Calculated properties

Ca2Zr3O8 (C2/m), (100) surface, 5.2 Å film by HSE06 => calculated direct gap Eg,dir 4.709 eV
tetragonal ZrCu4S4 (I-42m) by HSE06 => calculated direct gap Eg,dir 3.057 eV